First-principles data

With TM, we obtain for neutral Mo(W) in NbW₂Mo₃ (Cmmm, orthorhombic) (36-atom cell, from the pure elements) (remark: doubtful: it includes the strain energy of another functional's geometry) an E_f of 0.0 eV.
With r2SCAN+SOC, we obtain for Mo₁₀Si₅P (C2, monoclinic) a density of states N(E) averaged over approximately E_F ± 0.4 eV of 0.677 states/eV per atom.
With r2SCAN, we obtain for TiCoRhAl (I4̄m2, tetragonal) a density of 7.383 g/cm^3, a ⟨d_NN⟩ of 2.586 angstrom and a mean interatomic distance between cobalt and its 12 nearest neighbouring atoms of 2.719 angstrom.
Calculations on Mg2Ru2Sn (P4/mbm) with PBEsol yield a volume per atom of 18 Å3/atom.
Calculations on a HfTiCu(100) slab (P4/nmm, tetragonal) (7.6 Å film) with PBEsol yield an E_vac − E_F of 3.6 eV.
Calculations on a film, in (001) orientation, of NaP (about 10 Å thick, with Cs for the outermost Na) with HSE06 yield a calculated E_g^dir of 0.822 eV.
Calculations on a film, in (001) orientation, of CoPt (about 7 Å thick, with Ni for the outermost Pt) with r2SCAN+SOC yield a density of states N(E) averaged over approximately E_F ± 0.2 eV of 1.458 states/eV per atom, a largest single-site spin moment (m_max) of 1.952 Bohr magnetons and a maximum absolute local orbital moment of 0.092 Bohr magnetons.
With r2SCAN, we obtain for a Cs₂AuBr₇(100) slab (I4/mmm, tetragonal) (4.0 Å film) an IP of 6.0 eV.